CuAlTe2 (copper aluminum ditelluride) (I-42d) | r²SCAN, under hydrostatic pressure | bulk modulus under hydrostatic pressure 56 GPa
cubic barium stannate | r²SCAN, under hydrostatic pressure | bulk modulus under hydrostatic pressure 159 GPa